Computed values

CsHSO4 [No. 4] by HSE06 -> computed band gap 7.65 eV
B1 cesium fluoride by HSE06 -> computed band gap 7.37 eV; vs experimental value: band gap = 10.0 eV
CsTlO2 [C2/c] by HSE06+D3 -> computed band gap 2.25 eV
orthorhombic TmMg<sub>5</sub>Tl<sub>3</sub> [Amm2, No. 38] by r2SCAN (remark: 4f levels left out) -> computed band gap 0.00 eV
cubic Er<sub>3</sub>Au<sub>3</sub>Sb<sub>4</sub> [I-43d, No. 220] by HSE06 (remark: 4f levels left out) -> computed band gap 0.97 eV
monoclinic NaCrCl<sub>3</sub> [Cc, No. 9] by PBE+U -> computed band gap 1.38 eV
orthorhombic Cu<sub>4</sub>AsTe<sub>3</sub> [Fmm2, No. 42] by HSE06 -> computed band gap 0.00 eV
orthorhombic La<sub>2</sub>O<sub>3</sub>Te [Cmm2, No. 35] by HSE06 -> computed band gap 2.66 eV